Tl2AgGa3Al4S12 [P21] was studied in DFT (r2SCAN), where its calculated Eg equals 2.94 eV.
Ta2Ir2InSb [I-42d] was studied in hybrid DFT (HSE06), where its calculated Eg equals 1.40 eV.
Within hybrid DFT (HSE06), NaMgAs [P4/nmm] is found to have a calculated Eg of 1.82 eV.
Within hybrid DFT (HSE06), CdTe3 [C2/c] is found to have a calculated Eg of 0.43 eV.
Within r²SCAN+rVV10, CdAl2Te4 [Pmm2] is found to have a calculated Eg of 1.00 eV.
Within hybrid DFT (HSE06), AlBN2 [I-42d] is found to have a calculated Eg of 4.17 eV.
Within hybrid DFT (HSE06), half-Heusler ThRhSb is found to have a calculated Eg of 1.18 eV.
TlIn3F6 [P4/mmm] was studied in r²SCAN+rVV10, where its calculated Eg equals 0.00 eV.
LaAl3O6 [C2/m] was studied in hybrid DFT (HSE06), where its calculated Eg equals 5.99 eV.
Within DFT (PBEsol), Nb2Si3Sb [P4mm] is found to have a calculated Eg of 0.00 eV.
Ga3Ge2AsSe3 [P21] was studied in r²SCANh, where its calculated Eg equals 1.89 eV.
TlAgO2 [P63/mmc] was studied in r²SCAN+rVV10, where its calculated Eg equals 0.00 eV.
Within DFT (r2SCAN), TiTaC2 [P42/mmc] is found to have a calculated Eg of 0.00 eV.
BiZn4Sb7O16 [P1] was studied in r²SCAN+rVV10, where its calculated Eg equals 2.37 eV.
Within an optimally tuned hybrid with spin-orbit coupling, platinum diselenide [R-3m] is found to have a calculated Eg of 1.19 eV. Measurements on PtSe2 (1T, P-3m1) find a band gap of 0.62 eV (film, bilayer, scanning tunneling spectroscopy).
Within hybrid DFT (HSE06), TlAgBi2SnS5 [R3m] is found to have a calculated Eg of 0.87 eV.
Within hybrid DFT (HSE06), CaDy14ZrSe6S18 [C2] (remark: 4f levels left out) is found to have a calculated Eg of 1.09 eV.
KCaBrCl4 [Pnma] was studied in HSEsol, where its calculated Eg equals 3.48 eV.
Within hybrid DFT (HSE06), YPtAsO6 [P312] is found to have a calculated Eg of 4.24 eV.
Within DFT (r2SCAN), MgFeGe [P4/nmm] is found to have a calculated Eg of 0.00 eV.
K3(O2)I [P4/mmm] was studied in hybrid DFT (HSE06), where its calculated Eg equals 2.82 eV.
Within r²SCANh, Cu4HfSe4 [R3m] is found to have a calculated Eg of 0.65 eV.
Cd4SeS3 [Pmn21] was studied in hybrid DFT (HSE06), where its calculated Eg equals 2.04 eV.
PdSnS [P213] was studied in hybrid DFT (HSE06), where its calculated Eg equals 0.35 eV.